DFT results

Ge2IrTe2Se2 (C2/m) | r2SCAN+rVV10 | average Bader volume of Ge 17.4 Å³ | average Bader volume of Ir 20.4 Å³ | average Bader volume of Te 28.7 Å³ | average Bader volume of Se 28.4 Å³
C7H17CoF3N5O6S (P21) | r2SCAN+rVV10 | average Bader volume of F 15.0 Å³
Mn2Ni3Pt3 (Pmmm) | r2SCAN | average Bader volume of Mn 9.8 Å³ | average Bader volume of Ni 11.1 Å³ | average Bader volume of Pt 17.6 Å³
Ba3Sn2Sb4 (C2/c) | r2SCAN+rVV10 | average Bader volume of Ba 30.9 Å³ | average Bader volume of Sn 29.4 Å³ | average Bader volume of Sb 50.5 Å³
RbNi(CN)2Cl (I4/mmm) | r2SCAN | average Bader volume of Rb 31.1 Å³ | average Bader volume of Ni 9.7 Å³ | average Bader volume of C 11.2 Å³ | average Bader volume of N 19.6 Å³ | average Bader volume of Cl 33.3 Å³
Y6SnP2S3 (C2/m) | r2SCAN | average Bader volume of Y 15.6 Å³ | average Bader volume of Sn 37.3 Å³ | average Bader volume of P 30.9 Å³ | average Bader volume of S 28.9 Å³
LiTlPuCl6 (P-31c) | r2SCAN+U | average Bader volume of Li 3.8 Å³ | average Bader volume of Tl 33.9 Å³ | average Bader volume of Pu 18.1 Å³ | average Bader volume of Cl 34.3 Å³
VCo3Zn2 (Cmmm) | r2SCAN | average Bader volume of V 9.4 Å³ | average Bader volume of Co 12.5 Å³ | average Bader volume of Zn 11.5 Å³
LaAgTe2 (P-421m) | r2SCAN+rVV10 | average Bader volume of Ag 25.4 Å³ | average Bader volume of La 22.9 Å³ | average Bader volume of Te 41.8 Å³
K3NaU3S8 (R-3m) | r2SCAN+rVV10 | average Bader volume of K 21.7 Å³ | average Bader volume of Na 9.0 Å³ | average Bader volume of U 19.8 Å³ | average Bader volume of S 34.1 Å³
Sc3CuN (Cmcm) | r2SCAN | average Bader volume of Sc 12.5 Å³ | average Bader volume of Cu 29.1 Å³ | average Bader volume of N 15.0 Å³
LaSc4Pd5 (P4/mmm) | r2SCAN | average Bader volume of La 22.3 Å³ | average Bader volume of Sc 10.9 Å³ | average Bader volume of Pd 24.9 Å³
ZnMnF6 (P-31c) | r2SCAN+U | average Bader volume of Zn 8.5 Å³ | average Bader volume of Mn 6.2 Å³ | average Bader volume of F 12.7 Å³
InTa7O19 (P-6c2) | r2SCAN | average Bader volume of In 13.6 Å³ | average Bader volume of Ta 8.9 Å³ | average Bader volume of O 13.1 Å³
UCl2F2 (C2/m) | r2SCAN+rVV10 | average Bader volume of U 18.0 Å³ | average Bader volume of Cl 29.6 Å³ | average Bader volume of F 16.1 Å³
Li7Nb8O24 (P1) | r2SCAN | average Bader volume of Li 3.1 Å³ | average Bader volume of Nb 9.1 Å³ | average Bader volume of O 13.8 Å³
LaMnInS3 (Pnma) | r2SCAN | average Bader volume of La 21.2 Å³ | average Bader volume of Mn 12.9 Å³ | average Bader volume of In 27.8 Å³ | average Bader volume of S 28.6 Å³
CsTiVF6 (Imma) | r2SCAN+U | average Bader volume of Cs 39.0 Å³ | average Bader volume of Ti 8.1 Å³ | average Bader volume of V 10.2 Å³ | average Bader volume of F 15.2 Å³
Rb2UCl5F (Cm) | r2SCAN+U | average Bader volume of Rb 30.1 Å³ | average Bader volume of U 18.6 Å³ | average Bader volume of Cl 35.6 Å³ | average Bader volume of F 19.7 Å³
W3(PO4)2(P2O7)3 (P-3c1) | r2SCAN+rVV10 | average Bader volume of W 8.6 Å³ | average Bader volume of P 3.1 Å³ | average Bader volume of O 16.2 Å³
Y2Sc3Ir2 (C2/m) | r2SCAN | average Bader volume of Y 19.5 Å³ | average Bader volume of Sc 16.1 Å³ | average Bader volume of Ir 37.1 Å³
Sr4BiO(PO4)3 (P21/m) | r2SCAN | average Bader volume of Sr 16.6 Å³ | average Bader volume of Bi 19.0 Å³ | average Bader volume of P 2.8 Å³ | average Bader volume of O 15.7 Å³
Er2Mg (I4/mmm) | r2SCAN | average Bader volume of Er 28.3 Å³ | average Bader volume of Mg 27.4 Å³
Fe2Sn(PO4)3 (R-3c) | r2SCAN+U | average Bader volume of Fe 7.6 Å³ | average Bader volume of Sn 16.2 Å³ | average Bader volume of P 2.8 Å³ | average Bader volume of O 15.4 Å³